Compound, Symmetry, Functional, Remark, Result, experimental value
ScCu4Si2, P4_2/mnm, r²SCAN, -, magnetic moment 0.00 Bohr magnetons per atom, -
Ag2MgGeS4, I-4, HSE06, -, computed minimum vertical gap between the valence and conduction bands 2.45 eV, -
Mn3TeO6, R-3, "r2SCAN+U, with HSE06's ε∞", -, max. Gamma-point phonon frequency (incl. LO/TO splitting) 725 cm^-1; static birefringence 0.286, -
orthorhombic ZnGeN2, Pna2_1, r²SCAN, -, bulk elastic modulus 186 GPa, -
LaPdSn, P-62m, r²SCAN, -, magnetic moment 0.00 Bohr magnetons per atom, -
Pd3Se8, R-3, r²SCAN, -, bulk elastic modulus 62 GPa, -
InS, P63/mmc, r2SCAN+rVV10, -, mass density 4.61 g/cm3; ΔE vs. competing phases 13 meV per atom; E_coh per atom 3.55 eV/atom, "InS (orthorhombic, Pnnm): density 5.2 g/cm³ (298 K)"
Nd4HgS2, R-3m, r²SCAN, 4f moments left out, highest magnetic moment on any atom 0.10 μ_B; saturation magnetization 0.00 T; magnitude of the spin polarization at the Fermi level 0.00 %; energy of the lowest non-ferromagnetic order relative to the ferromagnetic state -7 meV per magnetic atom, -
ScMg3Pt4, Pmma, r²SCAN, -, energy width of the hyperbolic regime 0.00 eV; C*_ab 9; L* 85; redness (a*) 0.00; CIE b* 9; minimum plasma energy over polarizations 5.15 eV, -
Cs3Ag3P2, R-3m, "PBEsol, with HSE06's band energies", -, "ρ_acoustic/ρ_total for holes, to the nearest 5% 5 %; hole transport relaxation time τ_h 4 fs; μ_h along c (tetragonal, trigonal or hexagonal) 6 cm2/V·s; hole mobility along the highest-mobility axis (full matrix elements) 6 cm2/V·s; magnitude of the Seebeck coefficient at a hole concentration of 10¹⁸ cm⁻³ in that model 610 uV/K; valence-band DOS mass m*_DOS based on HSE06 band energies 3.97 m_0", -
CaCo2Tc2O8, Imm2, r2SCAN+U, -, heat of formation -1.73 eV/atom, -
PdTi2Se4, C2/m, r2SCAN+rVV10, -, magnetic moment 0.00 Bohr magnetons per atom, -
MgGa2SnN4, Pc, HSE06, -, computed minimum vertical gap between the valence and conduction bands 2.59 eV, -
InGaTeO6, P321, r²SCAN, -, volume 11.3 Å³ per atom, -
Sr2CuSb2O8, C2/m, r2SCAN+U, -, heat of formation -2.10 eV/atom, -
Ca5Sn3O(112) surface, I4/mcm, r²SCAN, -, electron work function 2.86 eV, -